First-principles data

According to a dielectric-dependent hybrid + spin-orbit coupling, β-(AlxGa1−x)2O3 (x = 0.625)/β-Al1.5In0.25Ga0.25O3 (substrate: β-Ga2O3(010)) (remark: this method failed a lab check: barrier for holes) has a valence-band edge of β-Al1.25Ga0.75O3 above that of β-Al1.5In0.25Ga0.25O3 of 0.123 eV.